* Na₅InO₄ in Pmmn, (010) face, 11.4 Å thick: DFT-HSE06 CBM depth below vacuum 1.79 eV
* scandium dioxide (ScO₂) in C2/m, (010) face, 6.7 Å thick: DFT-PBEsol CBM depth below vacuum 1.84 eV
* germanous oxide (GeO) in Pca2₁, two-dimensional structure, 1-layer: TM (remark: doubtful: the result may have an error that comes from the set-up or the analysis) CBM depth below vacuum 3.05 eV
* barium zinc oxysulfide (BaZnOS) in Pca2₁, (110) face, 10.2 Å thick: DFT-r2SCAN CBM depth below vacuum 1.85 eV
* RbScS₂ in R-3m, (11-20) face, 11.4 Å thick: DFT-PBEsol CBM depth below vacuum 2.53 eV
* Hg2Zn3Se5 in Imm2, (100) surface, 4.1 Å film: DFT-PBEsol CBM depth below vacuum 3.83 eV
* cadmium dichloride (CdCl₂) in R-3m, two-dimensional structure, 5 monolayers: vdW-DF-cx CBM depth below vacuum 4.42 eV
* K₂MnGeF₆ in R-3, (10-10) face, 3.5 Å thick: DFT-r2SCAN CBM depth below vacuum 1.72 eV
* HfTeH₂ in R3m, (11-20) face, 5.3 Å thick: DFT-r2SCAN CBM depth below vacuum 4.05 eV
* ordered InTe₀.₃₇₅Se₀.₃₇₅S₀.₂₅, two-dimensional structure: HISS+SOC (remark: doubtful) CBM depth below vacuum 4.03 eV
* Pb₅HgTe₆ in C2/m, (010) face, 20.3 Å thick: DFT-HSE06 CBM depth below vacuum 4.30 eV
* EuCd2Sb2 in P-3m1, (0001) surface, 14.9 Å film: DFT-HSE06 (remark: doubtful) CBM depth below vacuum 3.66 eV